{"formula": "Al0.67Sc0.33N in the flat-layer P6_3/mmc-type hexagonal structure (planarity imposed), 12.5% of cation sites occupied by La", "case": "stress-free, one quasi-random Al26Sc16La6N48 cell", "xc": "HSE06 on r2SCAN+rVV10 geometries", "remark": "not checked against measurements", "highest filled level relative to the wurtzite phase's (aligned at the anions) [eV]": 0.61, "lowest empty level relative to the wurtzite phase's (aligned at the anions) [eV]": -0.71}
{"formula": "the reaction AlCl3* → AlCl2* + Cl* on Al-terminated θ-CuAl2(001)", "xc": "r2SCAN+rVV10//rev-vdW-DF2", "remark": "this method puts whole depositions too far uphill", "reaction energy (each species adsorbed separately) [eV]": 0.07}
{"formula": "Lu3BC3", "sg": "Cmcm", "case": "r2SCAN structure, axes a < b < c", "xc": "LAK + Boltzmann transport with a constant mean free path", "remark": "the same calculation in r2SCAN missed its lab check", "apparent carrier density from the size of the mean Hall coefficient at 295 K [×10²² cm⁻³]": 1.23, "Hall mobility at 295 K per nm of mean free path [cm²/(V s)]": 0.805}
{"formula": "gas-phase reaction BMe2(iPr) → BHMe2 + propene", "xc": "r2SCAN-D4//PBE0-D3(BJ)", "remark": "the same calculation in ωB97M-V missed its lab check", "activation enthalpy at 298 K (one step) [kJ/mol]": 126.0}
{"formula": "the product complex of the gas-phase ligand exchange RuF5 + BH3 → RuHF4 + BH2F", "case": "quartet", "xc": "PBE0-D3(BJ)//ωB97X-D3(BJ)", "remark": "not checked against measurements", "enthalpy at 298 K relative to the separated reactants [kJ/mol]": -245.9}
{"formula": "Cu2GeS3", "sg": "Imm2", "case": "r2SCAN structure, axes a < c < b", "xc": "PBEsol", "remark": "its Fermi surface is small, so slight doping could change this greatly; it has a gap, or nearly one, in some functional, so may be no metal", "ballistic conductance per area (across the (111) plane) [×10¹⁵ S/m²]": 0.0499}
{"formula": "4H-silicon carbide", "case": "Sc-Si pair (Sc(Si)–Si(C)), 4H polytype, charge 0, C3v symmetry, local vibrational mode: the only one, 2-fold degenerate, in a phonon gap", "xc": "r2SCAN", "share of the mode's kinetic energy (on the defect's Si)": 0.39, "share of the mode's kinetic energy (on a Si 2.17 Å from the defect's Si, the highest in share of 3 such)": 0.15, "share of the mode's kinetic energy (on a Si 2.17 Å from the defect's Si, the 2nd highest in share of 3 such)": 0.15, "share of the mode's kinetic energy (on a Si 2.17 Å from the defect's Si, the 3rd highest in share of 3 such)": 0.15}
{"formula": "H3PO4-induced splitting of the Si–N bond in a water-solvated silicon nitride cluster (Si(OH)3-NH2)", "case": "1 further explicit water, etchant at 1 mol/L, associative path", "xc": "ωB97M-V/SMD//B3LYP-D4", "remark": "this method missed its lab check; ωB97M-V's Si-N barriers are far below those from measured etch rates", "gas-phase electronic part of the Gibbs energy barrier at 25 °C [kJ/mol]": 55.4, "continuum solvation part of the Gibbs energy barrier at 25 °C [kJ/mol]": -12.3, "zero-point part of the Gibbs energy barrier at 25 °C [kJ/mol]": -13.7, "thermal enthalpy part of the Gibbs energy barrier at 25 °C [kJ/mol]": 2.7, "entropic (-TΔS) part of the Gibbs energy barrier at 25 °C [kJ/mol]": -6.3}
{"formula": "bare TiN(100)", "case": "reaction [C5H7O2]* + Ru(chd)(CO)3 → [C5H7O2]Ru(chd)(CO)2* + CO (Ru(chd)(CO)3 = tricarbonyl(1,3-cyclohexadiene)ruthenium) at a full inhibitor layer of acetylacetone (enol) (bound by Hacac → C5H7O2* + ½ H2; 3.4 per nm²), less one molecule per cell,, 1.78 nm² cell, gas at 10 Pa", "xc": "transition-state theory on r2SCAN+rVV10", "remark": "not checked against measurements; from a constrained structure, not a true saddle; its electronic state is in doubt; with estimated vibrations", "log10 of the prefactor of the reaction from the adsorbed state in s⁻¹ (250 °C)": 12.3, "log10 of the rate constant of the reaction from the adsorbed state in s⁻¹ (250 °C)": -10.0}
{"formula": "clean (-111)-oriented slab of monoclinic ZrO2", "case": "ligand transfer O* + CCl4 → O-CCl3* + Cl*, which hands Cl to a top Zr atom (originally bonded to 6 O), 1.33 nm² cell", "xc": "r2SCAN+rVV10", "remark": "not checked against measurements; the barrier may be largely the molecule's release from another site; the ligand ends on another atom; the saddle may be that of another motion", "activation barrier (from the adsorbed state) [eV]": 1.57, "transition-state energy (relative to the separated reactants) [eV]": 0.76, "reverse barrier [eV]": 4.08, "overall barrier (largest rise from any state to a later one) [eV]": 1.57}
{"formula": "clean GaAs(110) slab", "case": "O atom (in ClMoO2; bonded to Mo, and to Ga of the surface; one of 2 alike) of the adsorbed product of the step MoO2Cl2 → MoO2Cl* + Cl*, coverage 0.74 per nm²", "xc": "PBEsol ΔSCF on r2SCAN+rVV10 geometries", "remark": "its lab check passed, but had no case like this; the product may have lower forms; less sure, as electrons probably drifted into a level that the hole pulls down", "core-level O 1s binding energy (from the vacuum level of the adsorbate-free surface, calibrated to one measured line) [eV]": 536.07}
{"formula": "clean C54-TiSi2(001) surface", "case": "reaction Mo(cht)(CO)3 → Mo(cht)(CO)2* + CO* (Mo(cht)(CO)3 = tricarbonyl(cycloheptatriene)molybdenum), 1.57 nm² cell, gas at 10 Pa", "xc": "transition-state theory on rev-vdW-DF2//r2SCAN+rVV10", "remark": "this method missed its lab check on sticking probabilities; a lower, reacted state exists; a structure isn't fully relaxed; its electronic state is in doubt; other bonds change too; the slab has a lower form", "log10 of the reverse rate constant in s⁻¹ (250 °C)": 9.7}
{"formula": "gas-phase dissociative ionization e⁻ + Si(iPr)Cl2 → Si(iPr)Cl + Cl⁺ + 2 e⁻", "xc": "ωB97M-V//ωB97X-D3(BJ)", "remark": "not checked against measurements", "thermochemical threshold energy at 0 K [eV]": 16.30}
{"formula": "rutile-type TiO2 with 1 Sn substituted for Ti per 8 formula units", "case": "(101) film clamped to the lattice of SnO2, space group P1, the ideal rutile cell's axes, single domain at 0 K and fixed strain", "xc": "LDA", "remark": "the same calculation in r2SCAN+rVV10 missed its lab check; for one orientation of the dopants; the cell is polar, so this may be a frozen ferroelectric's response; undoped rutile TiO2 comes out much too soft", "permittivity between fields of ±1 MV/cm (normal to the film)": 106, "polarization induced by 1 MV/cm (normal to the film, in the stiffer sense) [μC/cm²]": 9.31, "energy density stored at 1 MV/cm (normal to the film, in the stiffer sense) [J/cm³]": 4.60}
{"formula": "amorphous In-Ga-Zn oxide (In:Ga:Zn = 5:1:6)", "case": "O atom (bonded to 2 In and 2 Zn; to 1 In and 2 Zn without the defect; 2.81 Å from the defect) at an O vacancy holding one H (charge -1; as H on metal; the missing O was bonded to 2 In and 2 Zn; nearest metals Zn at 2.0 Å, Zn at 2.1 Å, In at 2.1 Å, In at 2.3 Å and In at 3.7 Å)", "xc": "LAK on r2SCAN geometries", "remark": "such values missed their lab check; a learned potential made the glass; metals trap two of the electrons, and in HSE06 such forms are almost never as stable as charge +1; includes a lasting rearrangement of the glass", "quadrupole coupling C_Q of ¹⁷O [MHz]": -2.07}
{"formula": "RuCp2 adsorbed on bare amorphous InGaZnO4", "case": "coverage 0.86 per nm², intact", "xc": "r2SCAN+rVV10", "remark": "not checked against measurements; one small patch, and a learned potential made the glass; a bond of the surface opens", "adsorption energy (negative if bound) [eV]": -1.81}